At the GGA-PBEsol level, In$_2$GaAl$_3$P$_6$ (Cm) (uniaxial [010] strain of -1%) shows a volume of 21.8 Å³ per atom.